Simulation summary

Compound & System & Functional & d(Bi–O) to the closest O atom [angstrom] & Spring constant for stretching between bismuth and the closest oxygen atom [eV/Å²] & Distance from Bi to each of its 2nd to 3rd closest O neighbors [angstrom] & k$_{stretch}$(Bi–O) for the 2nd–3rd closest O atoms to Bi [eV/Å²] & Bi–O distance (4th nearest O atom) [angstrom] & Spring constant along the line from bismuth to the 4th closest oxygen atom [eV/Å²] \\
\hline
monoclinic gallium oxide & Bi-on-Ga substitution (BiGa), octahedral Ga site, neutral & PBEsol & 2.23 & 7.0 & 2.24 & 6.8 & 2.32 & 3.8 \\